ZnGa9Al2 (P4/mmm, No. 123); r²SCAN; formation energy 0.15 eV atom⁻¹
TiWCu (P4/nmm, No. 129); r²SCAN; bulk modulus 194 GPa
LiGdP2S6 (P-1, No. 2); r²SCAN; hole mass 16° off [110] 1.2 m_e; hole mass 9° off [1−10] 2.6 m_e; hole effective mass at 12° from the c axis 7.1 m_e
KHgCrF6 (P-31c, No. 163); r2SCAN+U; mean Cr spin magnetic moment including the spin polarization it induces 3 μ_B